First-principles data

O8SiSn2Zr [Cmm2, no. 35] was studied in DFT-LDA, where its CBM effective mass equals 0.34 m_0.

Within HSE06 hybrid DFT, HgLa2Pt2 [Immm, no. 71] is found to have a cell volume per atom of 24.0 Å³/atom.